Simulation summary

* WRb₂S₄ (No. 62), calculated at 300 K: r2SCAN+rVV10 lattice thermal conductivity along the a axis within a single 100 nm grain 0.36 W/(m·K), lattice thermal conductivity κ_L of an individual 100 nm crystallite along the b axis 0.48 W/(m·K), c-axis lattice thermal conductivity of a single 100 nm grain 0.31 W/(m·K)